According to r²SCAN, orthorhombic ordered Na0.5Li0.5MgF3 in Amm2 (+2% (100) biaxial strain, out-of-plane dimension fixed) has an average distance from each atom to its closest neighbor of 2.011 Å, a shortest center-to-vertex distance in the Li coordination polyhedron of 1.979 Å and a longest center-to-vertex distance in the Li coordination polyhedron of 1.979 Å.
According to GGA-PBEsol, orthorhombic Pb2BiTaO6 in Amm2 (+1% (001) biaxial strain, out-of-plane dimension fixed) has an average distance from each atom to its closest neighbor of 2.074 Å, a shortest center-to-vertex distance in the Ta coordination polyhedron of 1.847 Å and a longest center-to-vertex distance in the Ta coordination polyhedron of 1.927 Å.
According to GGA-PBE, cubic Ga4SbN3 in P-43m (in the Ga4AsN3 lattice) has an average distance from each atom to its closest neighbor of 2.073 Å and an average of the 4 shortest interatomic distances from the Sb site of 2.390 Å.
At the r²SCAN level, cubic Sr2CrGeO6 in Fm-3m (in the Sr2CrSnO6 lattice) shows an average distance from each atom to its closest neighbor of 2.124 Å and an average of the 6 shortest interatomic distances from the Ge site of 1.951 Å.